DFT-PBEsol gives Pd2Co2SrBa3N2 (Fmmm) (remark: doubtful: the cell and its end members may not have kept one structure) an enthalpy of mixing ΔH_mix from the P4/mmm end members Sr2CoPdN and Ba2CoPdN of 8.570 meV/atom.